{"formula": "wurtzite AlN(0001) thin-film capacitor with its top and bottom Al(111) electrodes shorted together", "case": "8 cation planes thick, fcc Al strained to fit the film, abrupt single-domain model, polarized from bottom to top, with one N vacancy in the layer of cation plane 6 from the bottom, one per 58 Å², neutral cell, planes counted from the interface that the polarization points away from", "xc": "r2SCAN+rVV10", "remark": "not checked against measurements; an electrode reconstructed", "band shift due to the defect at cation plane 7, relative to EF [eV]": -0.65, "band shift due to the defect at cation plane 8, relative to EF [eV]": -0.15}
{"formula": "aqueous cleavage of the Si-Cl bond of Si(SiH3)3-Cl (a cluster model of silicon after a halogen's etch) by HO2⁻ (keeping its O-O bond)", "case": "3 further explicit waters, etchant at 1 mol/L, an alternative to the lowest path found, associative path", "xc": "ωB97M-V/C-PCM//B3LYP-D4", "remark": "this method missed its lab check; rough, as a constrained structure stands in for a saddle", "Δ‡G at 25 °C (greatest increase from the reactants or any preceding local minimum) [kJ mol⁻¹]": 28.5}
{"formula": "amorphous mixed oxide of indium, gallium and zinc in the atomic proportions 1:1:2", "case": "O atom (neighbours Ga at 1.81 Å (which has 4 O), Zn at 1.95 Å (4 O), In at 2.06 Å (4 O); 2.77 Å from the defect) at an O vacancy with one H 3.1 Å away (charge 0; as H on metal; the missing O was bonded to 2 Ga and 1 Zn; the metals nearest to the vacant site are In at 1.9 Å, Zn at 2.2 Å, Ga at 2.7 Å, In at 3.0 Å and Ga at 3.1 Å)", "xc": "r2SCAN", "remark": "not checked against measurements; a learned potential made the glass; it may ionize in a larger cell; this form is never the stable one in HSE06", "A_iso(¹⁷O) [MHz]": -68.1, "¹⁷O hyperfine coupling Axx (smallest-magnitude principal value) [MHz]": -54.3, "intermediate-magnitude principal value of the ¹⁷O hyperfine tensor [MHz]": -54.5, "largest-magnitude ¹⁷O A-tensor principal component [MHz]": -95.5}
{"formula": "wurtzite-phase Zn0.67Mg0.33O (0001) layer between two grounded Al-terminated RhAl (001) contacts", "case": "8 cation planes thick, ordered alloy with zigzag chains of the rarer cation, CsCl-type RhAl strained to fit the film, single domain, at the interface that the polarization points toward", "xc": "r2SCAN+rVV10", "remark": "not checked against measurements; the electrode is strained by up to 5.8%; an interface reacted; the film reconstructed here", "areal number density of film O to electrode Al contacts [per nm²]": 7.3, "shortest O(film)–Al(electrode) distance [Å]": 1.78, "avg. contact length, film O to electrode Al [Å]": 1.81, "areal number density of film Zn to electrode Al contacts [per nm²]": 7.3, "shortest Zn(film)–Al(electrode) distance [Å]": 2.52, "avg. contact length, film Zn to electrode Al [Å]": 2.71}
{"formula": "Si0.5Ge0.5(100) with OH on the Si atom and H on the Ge atom of every dimer, alternating sides along the row", "case": "band of the Si-O stretch of OH bonded to Si (mixed with the bend of OH bonded to Si; motion of the slab's own bonds; the higher in wavenumber of 2 such; 2 modes per cell) at the reacting site before the step O-H* + SiMe3(NMe2) → O-SiMe3* + HNMe2, 1.2 nm² cell", "xc": "rev-vdW-DF2", "remark": "one random arrangement of the alloy", "intensity-weighted harmonic frequency ΣI_iω_i/ΣI_i [cm-1]": 854}
{"formula": "4H-SiC", "sg": "P63mc", "case": "Fe on Si's site, 4H polytype, hexagonal (h) Si site, charge +2, 2 unpaired electrons", "xc": "PBEsol", "remark": "from a small supercell, whose images affect the defect strongly; sensitive to a small gap between the defect's levels", "radial force constant of the shortest Fe–C pair [eV/Å²]": 10.8, "radial force constant kr between Fe and each of the 2nd to 4th closest neighbouring C atoms [eV/Å²]": 10.1}
{"formula": "amorphous mixed oxide of indium, gallium and zinc in the atomic proportions 3:1:2", "case": "Ga atom (neighbours O at 1.87, 1.92, 1.96 and 2.02 Å; H at 1.73 Å; nearest metal In at 3.03 Å; 1.73 Å from the defect) at interstitial H (charge -1; as H on metal; nearest metals Ga at 1.7 Å, In at 1.9 Å, In at 2.3 Å, Zn at 3.2 Å and Ga at 3.5 Å)", "xc": "HSE06 ΔSCF on r2SCAN geometries", "remark": "not checked against measurements; a learned potential made the glass; usually not the lowest form at this charge; without the cell's charged background, about 0.2 eV higher per unit of positive charge", "Ga 2p chemical shift in binding energy, referenced to the average of all Ga sites in the defect-free film [eV]": 0.13}
{"formula": "Hf(OEt)4 adsorbed on hydroxylated anatase TiO2(001), with 4.7 terminal OH per nm²", "case": "coverage 0.39 per nm², intact", "xc": "r2SCAN+rVV10", "remark": "the real surface's reconstruction is left out", "surface distortion energy [eV]": 2.94, "deformation energy of the adsorbate [eV]": 2.48, "interaction energy between the deformed adsorbate and the deformed surface [eV]": -8.43, "Ec^nl contribution to E_ads [eV]": -1.10}
{"formula": "aminated m-HfO2(001) with 3.8 bridging NH2/nm² and 3.8 bridging OH/nm²", "case": "O atom (in ClMoO2; bonded to Mo) of the adsorbed product of the step N-H* + MoO2Cl2 → N-MoO2Cl* + HCl, coverage 0.95 per nm²", "xc": "r2SCAN on r2SCAN+rVV10 geometries", "remark": "the surface is metastable, as it has a lower form; the product may have lower forms", "adsorbate Bader electron gain in the core-hole state (overstates charge transfer)": 0.40}
{"formula": "aqueous cleavage of the Si-O bond of Si(OH)3-OGe(OH)3 (a cluster model of SiGe's oxide) by HF with HCl", "case": "3 further explicit waters, etchant at 1 mol/L, its parts already together, associative path", "xc": "r2SCAN-D4/SMD//B3LYP-D4", "remark": "this method missed its lab check", "ΔG of the product complex vs. separated reactants (25 °C) [kJ mol⁻¹]": -11.2}
{"formula": "SiHI3* dissociation to SiHI2* and I* on C54-phase TiSi2(131) with mixed Si/Ti termination (indexed with a < b < c)", "xc": "harmonic transition-state theory on optB88-vdW//rev-vdW-DF2", "remark": "the same calculation in rev-vdW-DF2 missed its lab check on barriers; it probably has a faster way to split; further bonds break past the saddle", "decadic logarithm of the forward rate coefficient in s⁻¹ at 200 °C": 12.3, "decadic logarithm of the forward rate coefficient in s⁻¹ at 300 °C": 12.3, "decadic logarithm of the forward rate coefficient in s⁻¹ at 400 °C": 12.4, "log10 of the reverse rate coefficient in s⁻¹ per surface site at 300 °C, for unit coverages of the reacting species": 3.4, "log10 γ at 300 °C, γ = reaction probability per gas-surface collision": 0.0}
{"formula": "gas-phase dissociation Y(NH2)(OEt)2 → Y(NH2)(OEt) + OEt", "xc": "CCSD(T)//ωB97X-D3(BJ)", "remark": "not checked against measurements; a structure keeps a stray imaginary mode", "dissociation energy at 0 K [eV]": 4.91}
{"formula": "amorphous In-Ga oxide (In:Ga = 2:1)", "case": "In atom (with a share of the trapped electrons; neighbours O at 2.11, 2.12, 2.24 and 2.39 Å; nearest metal Ga at 2.65 Å; 3.33 Å from the defect) at interstitial H (charge -1; as a hydroxyl; nearest metals In at 2.4 Å, Ga at 2.4 Å, In at 2.6 Å, In at 2.6 Å and In at 3.1 Å)", "xc": "r2SCAN", "remark": "such values missed their lab check, which had only other elements; a learned potential made the glass; metals trap two of the electrons, and in HSE06 such forms are almost never as stable as charge +1; includes a lasting rearrangement of the glass; the sign means little, as η is near 1", "C_Q (e²qQ/h) of ¹¹⁵In [MHz]": 332, "quadrupolar asymmetry parameter ηQ": 0.96}
{"formula": "amorphous gallium zinc oxide with an atomic Ga:Zn ratio of 5:1", "case": "Ga atom (bonded to 4 O; 3.53 Å from the defect) at interstitial H (charge -1; as H on metal; nearest metals Zn at 1.7 Å, Ga at 1.7 Å, Ga at 2.6 Å, Ga at 2.6 Å and Ga at 3.3 Å)", "xc": "HSE06 on r2SCAN geometries", "remark": "such values missed their lab check; a learned potential made the glass; usually not the lowest form at this charge", "C_Q (e²qQ/h) of ⁷¹Ga [MHz]": 15.8}
{"formula": "bare NiAl(110)", "case": "Cl atom (bonded to W) of intact adsorbed WOCl4, coverage 1.08 per nm²", "xc": "r2SCAN on r2SCAN+rVV10 geometries", "remark": "partly dissociated, with a bond stretched by over 18%", "Cl Bader charge (ground state) [e]": -0.49}
{"formula": "hydroxylated α-cristobalite SiO2(101) (single silanols, 4.9 OH/nm²)", "case": "band of the symmetric C-H stretch of CH3 bonded to Al (2 modes per cell) at the reacting site after the step O-SiMe3* + AlMe3 → O-AlMe2* + SiMe4 (earlier: SiMe3(NMe2) binds at O-H and loses NMe2 as HNMe2), 1.6 nm² cell", "xc": "rev-vdW-DF2", "remark": "such values missed their lab check in r2SCAN+rVV10; the product may have lower forms", "intensity-weighted harmonic frequency ΣI_iω_i/ΣI_i [cm-1]": 2904}
{"formula": "amorphous Si3N4 surface terminated with 4.3 NH2 and 4.3 NH groups per nm²", "case": "band of the rock of NH2 bonded to Si (mixed with the motion of the slab's own bonds; Si-N stretch of NH2 bonded to Si; the lower in wavenumber of 2 such; 4 modes per cell) at the reacting site before the step N-H* + HfCl4 → N-HfCl3* + HCl, 1.2 nm² cell", "xc": "r2SCAN+rVV10", "remark": "such values missed their lab check in r2SCAN+rVV10; one small patch, and a learned potential made the glass", "intensity-weighted harmonic frequency ΣI_iω_i/ΣI_i [cm-1]": 865, "harmonic vibrational frequency upon H-to-D isotopic substitution [cm-1]": 709}
{"formula": "indium phosphide", "sg": "F-43m", "case": "periodically ordered alloy containing 1 B_In per 8 In lattice sites, neutral In7BP8 cell of symmetry F-43m, in tension along [111], other stresses relaxed", "xc": "PBEsol", "true stress in tension at 1% strain [GPa]": 1.11, "true stress in tension at 2.5% strain [GPa]": 2.77, "true stress in tension at 3.8% strain [GPa]": 4.10, "true stress in tension at 4.4% strain [GPa]": 4.72, "true stress in tension at 5% strain [GPa]": 5.37, "true stress in tension at 6.2% strain [GPa]": 6.43}
{"formula": "alpha-alumina", "sg": "R-3c", "case": "fluorine substitutional on oxygen adjacent to a germanium substitutional on aluminum (F_O–Ge_Al), charge -1, spin 1/2, about C1 symmetry, nucleus: O with 4 Al at 1.87 to 1.99 Å, 2.86 Å from the atom with the most spin", "xc": "HSE06", "remark": "this charge is never the stable one", "principal component of A(¹⁷O) with the smallest absolute value [MHz]": -37.5, "intermediate-magnitude principal value of the ¹⁷O hyperfine tensor [MHz]": -37.5, "principal component of A(¹⁷O) with the largest absolute value [MHz]": -49.8, "core correction A1c to the ¹⁷O Fermi-contact hyperfine coupling [MHz]": 2.52}
{"formula": "clean TiN(100) after substituting O for N at 1.4 nm⁻²", "case": "recoil ejection of Ti from the surface, kick along the outward normal to the Ti atom, which has 4 Ti-N and 1 Ti-O bonds to the surface and lies 0.20 Å below the highest atom, 0.71 nm² cell at 0 K, one trajectory after a recoil of 8.854 eV", "xc": "r2SCAN molecular dynamics", "outward normal displacement of Ti at t = 106.56 fs [Å]": 3.52, "outward normal displacement of Ti at t = 137.43 fs [Å]": 4.02}
{"formula": "12-cation-layer (11-20) free-standing slab of La2O3 in the hexagonal P-3m1 phase", "case": "indexed on a 3.9 × 3.9 × 6.1 Å cell, bare", "xc": "r2SCAN+rVV10", "remark": "not checked against measurements", "surface energy γ (mean of both faces) [J/m^2]": 1.31, "energy above bulk hexagonal (P-3m1) [meV per cation]": 282.7, "magnitude of the vacuum-level offset between the two faces [eV]": 0.00}
{"formula": "Os2Al3", "sg": "I4/mmm", "case": "free-standing 0.66 nm thick (110) film, 3 atomic layers, 300 K, current along [1-10]", "xc": "r2SCAN", "remark": "not checked against measurements", "G_ball/W [G₀/nm]": 6.95, "ballistic conductance per unit cross-sectional area [×10¹⁵ S/m²]": 0.818, "bulk-normalized ballistic conductance per area": 1.47, "CRTA conductivity divided by the bulk value at identical τ": 0.912}
{"formula": "(Na, Nb) co-substituted perovskite BaTiO3 (4 Na on Ba sites and 4 Nb on Ti sites per 8 formula units)", "case": "one quasi-random cell, stress-free, space group Cc", "xc": "r2SCAN+rVV10", "remark": "not checked against measurements", "⟨Nb–X⟩ bond length [Å]": 1.972, "d_min of Nb bonds [Å]": 1.858, "effective co-ordination number of niobium": 5.6, "Δr_max(Nb) from the ideal site [Å]": 0.18, "Δr_max(O) from the ideal site [Å]": 0.06}
{"formula": "zirconium disilicide", "sg": "Cmcm", "case": "zinc substitutional on silicon (Zn_Si), the lowest of the inequivalent sites", "xc": "r2SCAN", "remark": "not checked against measurements", "solution energy of Zn relative to bulk Zn and bulk Si [eV]": 0.04}
{"formula": "the reaction SiFN(CH3)2* → SiN(CH3)2* + F* on Si-terminated HfSi(210) (axes b < c < a)", "xc": "r2SCAN+rVV10//rev-vdW-DF2", "remark": "the same calculation in rev-vdW-DF2 missed its lab check", "activation energy from the adsorbed reactant [eV]": 0.73}
{"formula": "Al(CH3CH(CH2)CH3)(CH3O) adsorbed on the Al-terminated (110) surface of D0₂₃ ZrAl3", "xc": "RPBE//rev-vdW-DF2", "remark": "the same calculation in rev-vdW-DF2 missed its lab check", "E_f (vs. Al(s), CH4(g), H2O(g), H2(g)) [eV]": 2.83}
{"formula": "Ta5N6", "sg": "P63/mcm", "case": "Os_i diffusion", "xc": "r2SCAN", "q_Bader(Os) at the transition state [e]": 0.33, "transition-state osmium magnetic moment [μ_B]": 0, "defect relaxation volume in the saddle-point configuration [Å^3]": 17.4, "closest Os-N contact in the saddle-point configuration [Å]": 1.93}
{"formula": "reaction Ir(EtCp)(cod)* + O* → Ir(EtCp)* + cyclo[CH(O)CH2CH2CHCHCH2CH2CH]* on Ir(211) precovered with 7.7 O per nm²", "case": "1.82 nm² cell, cod: 1,5-cyclooctadiene", "xc": "harmonic transition-state theory on optB88-vdW//rev-vdW-DF2", "remark": "the same calculation in rev-vdW-DF2 missed its lab check on clean surfaces' barriers; the path may rise further; only an estimate, as no saddle converged; may be too fast, as any rise to the separated fragments isn't counted; further bonds break past the saddle", "log10 of the forward rate coefficient in s⁻¹ per surface site at 200 °C, for unit coverages of the reactants": -16.1, "log10 of the forward rate coefficient in s⁻¹ per surface site at 300 °C, for unit coverages of the reactants": -10.7, "log10 of the forward rate coefficient in s⁻¹ per surface site at 400 °C, for unit coverages of the reactants": -6.8}
{"formula": "Zn monomer at an A step (square microfacet) on Hf(0001)", "xc": "PBEsol", "first-neighbor distance to Hf at the foot of the step [Å]": 2.76, "absolute Hirshfeld spin moment at the foot of the step [μ_B]": 0.00}
{"formula": "reaction Co(CH3CH(CH3)NC(CH2)NCH(CH3)CH3)(iPr-amd)* → Co(iPr-amd)* + CH3CH(CH3)NC(CH2)NCH(CH3)CH3* on Co/Si-terminated CoSi2(110)", "case": "iPr-amd: N,N'-diisopropylacetamidinate", "xc": "r2SCAN+rVV10//rev-vdW-DF2", "remark": "the same calculation in rev-vdW-DF2 missed its lab check; no saddle was found on the path; the top lies below the separated reactants or products", "forward barrier on the proposed reaction coordinate, measured from the adsorbed reactant [eV]": -0.18}
{"formula": "Si–H bond of the cluster Si(NH2)3–H (hydrogen-rich nitride/polysilazane model) oxidized by aqueous H2O2", "case": "3 further explicit waters, etchant at 1 mol/L, an alternative to the lowest path found, multistep oxidation", "xc": "PBE0-D3(BJ)/SMD//B3LYP-D4", "remark": "this method missed its lab check; the vibrations don't confirm a saddle", "Δ‡G at 25 °C (greatest increase from the reactants or any preceding local minimum) [kJ mol⁻¹]": 81.9}
{"formula": "amorphous Ga-Zn oxide (Ga:Zn = 1:5)", "case": "O atom (neighbours Zn at 1.97 Å (which has 4 O), Zn at 2.00 Å (3 O), Zn at 2.06 Å (4 O), Zn at 2.16 Å (4 O); 1.76 Å from the defect) at an O vacancy holding one H (charge -1; as H on metal; the missing O was bonded to 1 Ga and 3 Zn; nearest metals Ga at 1.7 Å, Zn at 1.8 Å, Zn at 2.3 Å, Zn at 2.6 Å and Zn at 3.1 Å)", "xc": "r2SCAN", "remark": "such values missed their lab check; a learned potential made the glass; it may ionize in a larger cell; metals trap two of the electrons, and in HSE06 such forms are almost never as stable as charge +1; the sign means little, as η is near 1", "C_Q (e²qQ/h) of ¹⁷O [MHz]": 1.55, "quadrupolar asymmetry parameter ηQ": 0.97}